DFT results

Compound & Symmetry & System & Theory & Remark & Result \\
\hline
HgCl2 & - & sheet & DFT (LDA) & - & valence band maximum below the vacuum level 7.68 eV \\
Co3Mn & R-3m, No. 166 & - & PET-OMat-S (machine-learned potential) & without LO-TO splitting & ω_max(Γ) 292 cm^-1 \\